First-principles data

2-butyne adsorbed on α-cristobalite SiO2(101) with 4.9 single silanols per nm², coverage 0.61 per nm², intact by r²SCAN+rVV10 (remark: this method missed its lab check) -> adsorption energy (negative if bound) -0.58 eV
β-Si3N4(0001) surface with 6.0 NH2 groups and 6.0 NH groups per nm², etch step (*N)2SnF2 + HCl(g) → (*N)SnClF2 + *NH (HCl breaking the Sn-N back bond; once the site has reacted with 1 HF; Sn in place of the reacting Si atom; the site also has a dative bond to *NH2), periodic slab with a lateral area of 1.50 nm² by HSE06-D3(BJ)//r²SCAN+rVV10 -> computed gap between the highest occupied and lowest unoccupied levels of the thin slab before reaction, including surface states 4.42 eV, vacuum-aligned HOMO level of the starting slab -5.31 eV, E_LUMO (slab, before reaction, vs. vacuum) -0.89 eV, computed thin-slab band gap including surface states with the products adsorbed 3.29 eV
In-Ga-Zn oxide (amorphous, 3:1:2 metal atomic ratio), O atom (bonded to 4 In at 2.20 to 2.39 Å), non-defective cell, melt-quench realization 7 by r²SCAN with semicore states (remark: such values missed their lab check; a learned potential made the glass) -> ¹⁷O quadrupolar coupling constant C_Q 3.45 MHz
amorphous In-Ga-Zn oxide (In:Ga:Zn = 5:1:3), O atom (bonded to 4 Zn; 2.81 Å from the defect) at an O vacancy holding one H (charge +1; as H on metal; the missing O was bonded to 2 In and 2 Zn; nearest metals Zn at 1.7 Å, In at 2.5 Å, In at 2.7 Å, Zn at 2.8 Å and Ga at 3.1 Å) by LAK on r²SCAN geometries (remark: such values missed their lab check; a learned potential made the glass; includes a lasting rearrangement of the glass) -> ¹⁷O quadrupolar coupling constant C_Q 2.26 MHz
zinc-blende GeSi [F-43m], interstitial B by DD-RSH-CAM (remark: this charge state isn't settled) -> nearest-neighbour B–Si distance, charge state -1 1.98 Å
the gas-phase dissociation BOI⁺ → BI⁺ + O by ωB97M-V//ωB97X-D3(BJ) (remark: not checked against measurements) -> energy change on dissociation at 0 K 6.89 eV
La- and F-doped o-HfO2 (Pca2₁), La on 6.25% of cation sites and F on 3.12% of anion sites, zero stress, single Hf30La2O62F2 SQS cell, homogeneous polarization switching with polar and spacer layers interchanged by LDA (remark: not checked against measurements) -> E_reversed − E_initial (dopants fixed in place) 33.6 meV per formula unit, ferroelectric polarization P_s along c, half of the total reversal 2P_s 51.8 μC/cm²
N on O's site in amorphous In-Ga-Zn oxide (In:Ga:Zn = 3:2:1), at an O site originally bonded to Ga at 1.85 Å, Ga at 1.97 Å, In at 2.25 Å, In at 2.63 Å by r²SCAN (remark: a learned potential made the glass; not checked against measurements, and a related check on crystals missed; a single hole may be bound too weakly; one site in one model; includes a lasting rearrangement of the glass) -> effective correlation energy U_eff 0.20 eV
gas-phase reaction GaBr3 + H2S → GaBr2(SH) + HBr by r²SCAN-D4//PBE0-D3(BJ) (remark: not checked against measurements; the saddle lies below the separated products; the barrier from the reactants' complex may be much higher) -> H_TS − ΣH(separated reactants) at 298 K, one step 6.4 kJ mol⁻¹
aqueous-phase [Si(C3H4O3)(OH)3]−, trigonal bipyramidal, singlet, ligand bound by 1 alcohol O and 1 carboxyl O; ligand, in any protonation state: L-lactate by ωB97M-V/SMD//B3LYP-D4 with no outer waters -> energy of the highest occupied molecular orbital -9.873 eV, LUMO eigenvalue (state may have diffuse character) 0.842 eV, ΔG_solv (implicit solvent) -265.5 kJ mol⁻¹, electric dipole moment with respect to the center of mass 4.47 D
gaseous MoO2Cl2(NMe3), name: dichlorodioxo(trimethylamine)molybdenum by ωB97M-V without VV10//ωB97X-D3(BJ) -> electric dipole moment 5.92 D
otherwise clean 2×1-reconstructed Ge(001) with the first atom's dimer partner replaced by one Sb atom, reaction Cl* + H* → HCl(g) (recombinative desorption) at neighbouring atoms of two dimers in one row (Ge-Cl and Ge-H), 2.56 nm² slab cell by r²SCAN+rVV10 (remark: not checked against measurements) -> overall reaction energy, products separated 2.05 eV